{"formula": "substrate-free Hf0.5Zr0.5O2 film 6 cation layers thick, cut parallel to the (001) plane of the tetragonal P42/nmc crystal", "case": "indexed on a 3.6 × 3.6 × 5.2 Å cell, Hf and Zr in alternate planes, in-plane lattice relaxed, with areas as cut, bare", "xc": "HSE06 on r²SCAN+rVV10 geometries", "remark": "not checked against measurements; the film left that phase as it relaxed, and what it became depends on the search; the k-mesh can miss a band edge", "average electron affinity (EA) of the top and bottom surfaces [eV]": 3.12}
{"formula": "free-standing HfO2 slab (parent phase: antipolar orthorhombic Pbca, orientation: (011), cation layers: 8)", "case": "indexed on a 10.0 × 5.2 × 5.0 Å cell, with 6 H2O taken up on each face per 72 Å² cell", "xc": "r²SCAN+rVV10", "remark": "not checked against measurements; some molecules are loosely bound and turn easily; sensitive to the arrangement of H; the k-mesh can miss a band edge", "E_vac − E_CBM(bulk) averaged over both faces [eV]": 1.35}
{"formula": "isolated slab with 8 metal-atom layers built from bulk non-polar Pbcn ZrO2 in the (011) orientation", "case": "indexed on a 5.0 × 5.6 × 5.2 Å cell, bare", "xc": "r²SCAN+rVV10", "remark": "not checked against measurements; the Pbcn crystal isn't quite a minimum; it may have no barrier to the lower form; only metastable; the k-mesh can miss a band edge", "average electron affinity (EA) of the top and bottom surfaces [eV]": 1.72}